Formula	Symmetry	Case	Theory	Remark	Result
AlCu	C2/m, #12	(100) surface plane, 11.3 Å thick film	MACE-MPA-0 (machine-learned potential)	-	surface energy per unit area 1.20 J m-2
Hf2SnSO5	-	ultrathin sheet	GGA-PBEsol	doubtful	electron affinity 4.48 eV
CaSiGe	P3m1, #156	-	GGA-PBEsol	doubtful: it includes the strain energy of another functional's geometry	ΔE_mix vs. P-3m1 CaGe2 and P-3m1 CaSi2 15.08 meV per atom
WMoSe3Te	P3m1, #156	phosphorus-on-selenium substitution (site 2 of 6), sublattice concentration 1/18	PBE+D3(BJ)	-	lattice parameter a 3.331 Å; c 25.58 Å; mean distance between the dopant and its 3 nearest neighbours 2.416 Å; ΔV/V (per-atom volumes) -1.180 %
TaMoS4	P-6m2, #187	niobium-on-molybdenum substitution, sublattice concentration 1/4	PET-OMat-S (machine-learned potential)	doubtful: it includes the strain energy of another functional's geometry	substitutional energy -0.67 eV
HgZnSeTe	R3m	(11-20) surface, 4.4 Å film	GGA-PBE	-	IP 5.48 eV
TaNb5N6	P-62m, #189	(10-10) surface plane, 13.3 Å thick film	GGA-PBE	-	DOS within ~0.2 eV of EF 0.404 states/eV per atom
InGaSeTe	R3m, #160	-	PET-OMat-S (machine-learned potential)	doubtful: it includes the strain energy of another functional's geometry	formation enthalpy -0.43 eV atom⁻¹